Simulation summary

Within r2SCAN, Al3GaInIrNd (space group Fmmm) (remark: not the ground state; doubtful: it includes the strain energy of another functional's geometry) is found to have a ΔE_mix vs. P4/mmm NdIrInGa4 and P4/mmm NdIrInAl4 of 8.226 meV/atom.